1. NdS₂Tl in R3̄m: PET-OMat-S (machine-learned potential) volume per atom 28.4 Å3/atom
2. NbS₃Se₂TeW₂ in Cm: r2SCAN+D3(BJ) volume per atom 20.7 Å3/atom
3. Cd₂Se₃Zn in Imm2: PET-OMAD-S (machine-learned potential) volume per atom 26.1 Å3/atom
4. Ge₆Se₈Sn in R3̄: r2SCAN+rVV10 volume per atom 25.9 Å3/atom